| formula | space group | case | method | remark | result |
|---|---|---|---|---|---|
| Ga4Al2N5P | Cm, #8 | C atom occupying a P lattice site (CP), substituted fraction x = 1/6 | HSE12s | doubtful: the k-mesh, or the interpolation on it, may be too coarse | net magnetic moment of the simulation cell (spin only) 1 μ_B; maximum site-projected spin moment 0.172 μ_B |
| cesium lead fluoride (CsPb2F5) | I4/mmm, #139 | O atom occupying a F lattice site (OF) (4-fold site), substituted fraction x = 1/20 | DFT-PBEsol | doubtful | net magnetic moment of the simulation cell (spin only) 0.333 μ_B; maximum site-projected spin moment 0.114 μ_B |
| YSiTe3 | - | neutral Si-on-Te antisite defect (SiTe) in a sheet, 40-atom supercell | DFT-PBEsol | - | net magnetic moment of the simulation cell (spin only) 2 μ_B; maximum site-projected spin moment 0.494 μ_B |
| Cs2SiH6 | Fm-3m, #225 | Ga atom occupying a Si lattice site (GaSi), substituted fraction x = 1/8 | DFT-r2SCAN | - | net magnetic moment of the simulation cell (spin only) 1 μ_B; maximum site-projected spin moment 0.115 μ_B |
| Cs2NaAsBr6 | Fm-3m, #225 | neutral Br vacancy defect (VBr), 30-atom supercell | SOGGA11 | - | net magnetic moment of the simulation cell (spin only) 1 μ_B; maximum site-projected spin moment 0.324 μ_B |
| zinc lead fluoride (ZnPbF6) | R-3, #148 | Au atom occupying a Zn lattice site (AuZn), substituted fraction x = 1/4 | DFT-PBEsol | - | net magnetic moment of the simulation cell (spin only) 1.001 μ_B; maximum site-projected spin moment 0.567 μ_B |
| vanadium palladium telluride (VPdTe4) | - | Fe atom occupying a vanadium lattice site (Fe_V) in a sheet, substituted fraction x = 1/6 | DFT-PBEsol | doubtful | net magnetic moment of the simulation cell (spin only) 4.761 μ_B |
| CsClF6 | R-3, #148 | neutral interstitial H (H_i), 24-atom supercell | PBEsol+D3 | - | net magnetic moment of the simulation cell (spin only) 1 μ_B; maximum site-projected spin moment 0.420 μ_B |
| antiperovskite Rb3AuO | Pm-3m | N substituting for O, 1 in 7 | optB88-vdW | doubtful: the moment doesn't fit the electron count, so bands are partly filled on this k-mesh | net magnetic moment of the simulation cell (spin only) 1.197 μ_B; maximum site-projected spin moment 1.186 μ_B |
| radium chromium sulfide (RaCrS2) | P4/nmm, #129 | Cl atom occupying a S lattice site (ClS) (6-fold site), substituted fraction x = 1/16 | HSE12s | - | net magnetic moment of the simulation cell (spin only) 33 μ_B; maximum site-projected spin moment 3.861 μ_B |
| magnesium orthosilicate | P-3m1, #164 | Cr atom occupying a Si lattice site (CrSi), substituted fraction x = 1/6 | MS2 | - | net magnetic moment of the simulation cell (spin only) 2 μ_B; maximum site-projected spin moment 1.756 μ_B |
| potassium sodium iodide (KNa4I5) | Immm, #71 | neutral I vacancy defect (VI) (site 2 of 3), 30-atom supercell | DFT-PBEsol | - | net magnetic moment of the simulation cell (spin only) 0.992 μ_B; maximum site-projected spin moment 0.034 μ_B |
| SrH4N2 | Fddd, #70 | Sc atom occupying a Sr lattice site (ScSr), substituted fraction x = 1/4 | DFT-PBEsol | doubtful: it relaxed to a cell whose proportions differ from the given one's by over 8% | net magnetic moment of the simulation cell (spin only) 0.333 μ_B; maximum site-projected spin moment 0.009 μ_B |
| TiGeO4 | Pmmm, #47 | N atom occupying an O lattice site (NO) (next to 1 Ge and 2 Ti), substituted fraction x = 1/24 | DFT-PBEsol | - | net magnetic moment of the simulation cell (spin only) 1 μ_B; maximum site-projected spin moment 0.592 μ_B |
| 2H-molybdenum diselenide | P63/mmc, #194 | vanadium atom occupying a Mo lattice site, doped with 12.5% vanadium | r2SCAN+D3(BJ) | doubtful: the moment doesn't fit the electron count, so bands are partly filled on this k-mesh | net magnetic moment of the simulation cell (spin only) 0.688 μ_B; maximum site-projected spin moment 0.477 μ_B |
| Cd4SnGeO8 | F-43m, #216 | neutral Sn vacancy defect (VSn), 56-atom supercell | DFT-r2SCAN | doubtful: the run may have ended in a false, metastable or unconverged electronic or spin state | net magnetic moment of the simulation cell (spin only) 4 μ_B; maximum site-projected spin moment 0.601 μ_B |
| KCdFCl2 | P21/m | neutral K vacancy, 30-atom cell | DFT-r2SCAN | - | net magnetic moment of the simulation cell (spin only) 1 μ_B; maximum site-projected spin moment 0.162 μ_B |
| yttrium scandium aluminum nitride (YSc5AlN7) | Cm, #8 | C atom occupying a N lattice site (CN) (site 2 of 7), substituted fraction x = 1/14 | DFT (LDA) | doubtful | net magnetic moment of the simulation cell (spin only) 0.163 μ_B; maximum site-projected spin moment 0.060 μ_B |
| γ-nickel orthosilicate | - | Ca atom occupying a Ni lattice site (CaNi), substituted fraction x = 1/16 | DFT-r2SCAN | - | net magnetic moment of the simulation cell (spin only) 30 μ_B; maximum site-projected spin moment 1.685 μ_B |
| cubic antiperovskite Ca3GeO | - | Zr atom occupying a Ca lattice site (ZrCa), substituted fraction x = 1/21 | DFT-PBEsol | doubtful: the moment doesn't fit the electron count, so bands are partly filled on this k-mesh | net magnetic moment of the simulation cell (spin only) 1.703 μ_B; maximum site-projected spin moment 0.541 μ_B |
| GeSi2O6 | C2/c | Ga substituting for Ge, 1 in 4 | OFR2 | - | net magnetic moment of the simulation cell (spin only) 1 μ_B; maximum site-projected spin moment 0.141 μ_B |
| TiSi3O8 | P3, #143 | N atom occupying an O lattice site (NO) (site 3 of 4), substituted fraction x = 1/24 | DFT-r2SCAN | - | net magnetic moment of the simulation cell (spin only) 1 μ_B; maximum site-projected spin moment 0.623 μ_B |
| calcium iron gallium oxide (CaFeGaO4) | Cmcm, #63 | neutral interstitial Li (Li_i), 28-atom supercell | r2SCAN+rVV10 | doubtful | net magnetic moment of the simulation cell (spin only) 0.420 μ_B; maximum site-projected spin moment 3.813 μ_B |
| sodium barium nickel oxide (NaBa2Ni3O6) | Fmmm, #69 | neutral Ba vacancy defect (VBa) (10-fold site), 24-atom supercell | DFT-PBEsol | - | net magnetic moment of the simulation cell (spin only) 4 μ_B; maximum site-projected spin moment 0.546 μ_B |